Simulation summary

trigonal Al2 Au1 Ni3 Zr2 in P3m1 was studied in DFT (r2SCAN), where its average volume per atom equals 15.4 A^3/atom.

Within DFT (r2SCAN), tetragonal Al1 Ca2 Cu3 Ga4 in P-4m2 is found to have a copper 3d occupation number per atom of 9.7, a mean energy of the filled copper 3d states measured from the Fermi level of -3.32 eV, a gallium 4s occupation number per atom of 1.3, a mean energy of the filled gallium 4s states measured from the Fermi level of -6.38 eV, a gallium 4p occupation number per atom of 2.7 and a mean energy of the filled gallium 4p states measured from the Fermi level of -2.69 eV.

monoclinic As4 Cl2 Cu2 S3 in P21/m was studied in r2SCAN+rVV10, where its elastic constant C11 equals 52.2 GPa, its elastic constant C12 equals 17.2 GPa, its elastic constant C13 equals 11.5 GPa, its elastic constant C22 equals 48.8 GPa, its elastic constant C23 equals 14.2 GPa and its elastic constant C33 equals 40.1 GPa.

Within r2SCAN+rVV10, monoclinic F2 Ni1 S6 in C2/m is found to have a NN Ni–F separation of 1.79 Å and a nearest-neighbour spacing d(S–S) of 2.02 Å.